{"formula": "alpha-quartz O2Si", "sg": "P3221", "case": "interstitial F atom next to N at the O position, charge -1, C1 symmetry, atom: the defect's N, with 2 Si as neighbours", "xc": "r²SCAN", "bond angle Si-N-Si [degrees]": 126}